DFT results

Crystal & Symmetry & Functional & Remark & E_mix (ref. LaAlO₃ and YAlO₃, both Pm3̄m) [meV/atom] \\
\hline
cubic La₃YAl₄O₁₂ & Im3̄m, #229 & r²SCAN+D3(BJ)-ATM & doubtful: the cell and its end members may not have kept one structure & 4.400 \\